Formula	Case	Theory	Remark	Long-range diffusion barrier relative to the most stable site, q = +1 [eV]
H_i in low-density a-InGaZnO4 (ρ = 4.75 g/cm³)	168-atom cell, configuration 1	HISS	a learned potential made the glass; the activation energy is too high, to judge by measurements	1.28